## Hf$_4$MgN$_2$S$_4$ in P2/m, #10
DFT-r2SCAN results
ρ: 8.26 g/cm^3
E$_{compound}$ − E$_{competing}$ phases: 68 meV/atom
atomization energy per atom: 6.17 eV/atom
DOS at the Fermi level: 0.14 per eV per atom

## C54 TiGe2 in Fddd, (311) surface
DFT (LDA) results
surface energy γ: 1.6 J m⁻²

## BiSrNaO$_3$ in P2$_1$/c, #14
r²SCAN+rVV10 results
shear modulus G: 32 GPa
Young's modulus E: 78 GPa

## ReNa$_2$N$_3$ in Cmc2$_1$, #36
DFT-r2SCAN results
V/N: 16 A^3/atom

## Ti$_9$Si$_2$C$_8$ in P-3m1, #164
DFT-r2SCAN results
E$_f$: -0.9 eV/atom

## MoSb$_2$O$_8$ in P2/c, #13
DFT-HSE06 results
theoretical band-gap energy: 3.3 eV

## CsLuAu2Sb2 in P63/mmc
DFT-r2SCAN results
V/N: 30 A^3/atom

## SnAl$_3$In$_4$Zn$_2$MgSbN$_{12}$ in P1, #1
r²SCAN+rVV10 results
E$_{compound}$ − E$_{competing}$ phases: 29 meV/atom
atomization energy per atom: 4.34 eV/atom

## Pd$_3$NiCdO$_8$ in R-3m, #166
r²SCAN+U results
theoretical band-gap energy: 1.1 eV

## La$_8$Bi$_7$O$_{32}$As in P2, #3
DFT-HSE06 results
theoretical band-gap energy: 2.6 eV

## BeZn$_3$Te$_4$ in R3m, #160
DD-r²SCANH with spin-orbit coupling results
theoretical band-gap energy: 2.7 eV

## RhPrSi in P4/nmm, #129
DFT-r2SCAN results
V/N: 21 A^3/atom